4H-carborundum (P6₃mc), silicon on the carbon site next to arsenic at the silicon position (Si_C–As_Si), 4H polytype, charge 0, spin 1/2, on the hexagonal site of C and the quasi-cubic site of Si, about Cs symmetry, nucleus: Si with 3 Si at 2.16 to 2.18 Å and 1 As at 2.21 Å, part of the defect, 2.21 Å from the atom with the most spin by DD-PBE0 on HSE06 geometries (remark: this charge is never the stable one; rough, as it's sensitive to the k-mesh; the isotropic part lacks core polarization) → ²⁹Si isotropic hyperfine coupling constant -23.8 MHz, A_dip(²⁹Si) (A∥ = A_iso + 2A_dip) -1.23 MHz
Si2N2O (Cmc21), C on N's site next to C on N's site, charge -1, spin 1/2, about C1 symmetry, nucleus: Si with 1 O at 1.64 Å, 1 N at 1.75 Å and 2 C at 1.75 to 1.80 Å, 1.8 Å from the atom with the most spin by r²SCAN on HSE06 geometries (remark: the isotropic part lacks core polarization) → ²⁹Si isotropic hyperfine coupling constant 33.9 MHz, A_dip(²⁹Si) (A∥ = A_iso + 2A_dip) -0.71 MHz